We ran DFT-r2SCAN on Cs$_{2}$LiTlF$_{6}$ in Fm-3m, cubic (remark: without LO-TO splitting) and found that its top optical phonon is 431 cm-1. When Fe2VAl in Fm-3m is calculated with PBEsol, Reuss's bound at 300 K, the Reuss bulk modulus at 300 K by PBEsol is 231 GPa. We ran r2SCAN+rVV10 on Na4BeAs2 in R-3m and found that its net moment is 0.0 μB/atom. We ran r2SCAN+rVV10 on the (110) facet of LiMgSb in F-43m, cubic and found that its ionization energy is 4.6 eV. When Sr$_{2}$BiI in R-3m, rhombohedral is calculated with DFT-HSE06, the calculated least direct gap is 1.58 eV. We ran DFT-r2SCAN on SrPtIn$_{3}$ in I4mm, tetragonal and found that its density is 8.10 g/cm³, its energy above competing phases is 33 meV/atom, its cohesive energy is 3.59 eV/atom and its states at Fermi level is 0.42 per eV per atom. When CaWO4 in I41/a is calculated with r2SCAN, averaged at 300 K, the mean hole mass is 3.20 mₑ. When potassium hexafluorogallate in Fm-3m, cubic is calculated with DFT-HSE06, the calculated band gap is 8.3 eV. We ran DFT-r2SCAN on BaPtAl$_{3}$ in I4mm, tetragonal and found that its density is 6.19 g/cm³, its energy above competing phases is 99 meV/atom, its cohesive energy is 4.35 eV/atom and its states at Fermi level is 0.48 per eV per atom. We ran PBEsol, harmonic on Ca2BiH2 in I4/mmm (element: Bi) and found that its lowest optical phonon at Γ (negative if imaginary) by PBEsol is 104 cm⁻¹, its highest phonon at Γ without the LO shift by PBEsol is 995 cm⁻¹, its lowest phonon among the waves that double the cell (negative if imaginary) by PBEsol is 49 cm⁻¹, its most imaginary phonon (negative, or 0 if there is none) by PBEsol is 0 cm⁻¹, its top of the phonon spectrum by PBEsol is 1055 cm⁻¹ and its mean phonon frequency by PBEsol is 449 cm⁻¹. We ran DFT-r2SCAN on NaLuO$_{2}$ in R-3m, rhombohedral and found that its mean electron mass is 0.40 m_e. When Cs$_{2}$LiScI$_{6}$ in Fm-3m, cubic is calculated with r2SCAN+rVV10, the energy of formation is -1.6 eV/atom.